When the reaction CH2CHC* → CH2* + CHC* on Si-terminated PtSi(011) (axes b < a < c) is calculated with optB88-vdW//rev-vdW-DF2 (remark: the same calculation in rev-vdW-DF2 missed its lab check), the energy barrier for the surface reaction from the adsorbed initial state is 1.42 eV.

We ran rev-vdW-DF2 on the surface reaction SiH2SiH2(ads) → 2 SiH2(ads) on the Si-terminated (210) face of TiSi (lattice parameters b < c < a) (remark: this method missed its lab check; the saddle has no imaginary mode on a rigid slab) and found that its energy barrier for the surface reaction from the adsorbed initial state is 0.79 eV.